Calculated properties

cristobalite-like GeSe2 (space group I-42d), Pt on Ge's site
functional: r2SCAN+rVV10
remark: this charge state isn't settled
net atomic charge of Pt from Bader analysis, defect charge state 0: 0.08 e

tetragonal hafnium silicate (HfSiO4) (space group I41/amd, no. 141), Pt_i
functional: r²SCAN
net atomic charge of Pt from Bader analysis, defect charge state +4: 1.48 e
net atomic charge of Pt from Bader analysis, defect charge state +3: 1.12 e
net atomic charge of Pt from Bader analysis, defect charge state +2: 0.71 e
net atomic charge of Pt from Bader analysis, defect charge state +1: 0.23 e
net atomic charge of Pt from Bader analysis, defect charge state 0: -0.32 e
net atomic charge of Pt from Bader analysis, defect charge state -2: -1.07 e

rock-salt lead(II) sulfide, Pt_i
functional: r2SCAN+rVV10
net atomic charge of Pt from Bader analysis, defect charge state 0: -0.31 e